First-principles data

| Compound | Symmetry | Theory | Result |
|---|---|---|---|
| Na₂GeBr₄ | Cmmm | rev-vdW-DF2 | effective mass of electrons 0.54 m_0 |
| ordered Rb₀.₅Li₀.₅HCl₂ | I422 | PBEsol+D3(BJ) | E_f -1.50 eV/atom |